Simulation summary

Cobalt replacing antimony (Co_Sb) in rhombohedral antimony telluride was studied in r²SCAN+rVV10, where its distance from the Co atom to its nearest neighbour, Te (charge -1) equals 2.72 Å, its displacement of the Co atom from the lattice site (charge -1) equals 0.12 Å, its distance from the Co atom to its nearest neighbour, Te (charge -2) equals 2.69 Å and its displacement of the Co atom from the lattice site (charge -2) equals 0.11 Å.